Simulation summary

We ran r2SCAN meta-GGA on CeHf3O8 in Pm-3m (remark: doubtful: it includes the strain energy of another functional's geometry) and found that its ΔH$_{mix}$ relative to CeO$_2$ (Fm$\bar{3}$m) and HfO$_2$ (Fm$\bar{3}$m) is 51.86 meV/atom.